Computed values

## amorphous SiO2 with 4.1 OH per nm², bis(acetylacetonato)dicarbonylruthenium adsorbed on a full inhibitor layer of acetic acid (bound by AcOH + OH* → C2H3O2* + H2O; 3.4 per nm²), less one molecule per cell,, 1.45 nm² cell, gas at 10 Pa
transition-state theory on HSE06-D3(BJ)//r2SCAN+rVV10 results
remark: not checked against measurements; one patch of a glass that a learned potential made; the slab has a lower form; with estimated vibrations
log10(equilibrium coverage) of the molecularly adsorbed species at 250 °C, as a fraction of sites and with reactions neglected: -5.4